* 4H-SiC (P63mc), vacancy of C next to a vacancy of Si, 4H polytype, charge -1, spin 1/2, on the quasi-cubic site of C and the quasi-cubic site of Si, about Cs symmetry: DD-PBE0 on HSE06 geometries summed spin population Σρ(C) 0.96 electrons, summed spin population Σρ(Si) 0.04 electrons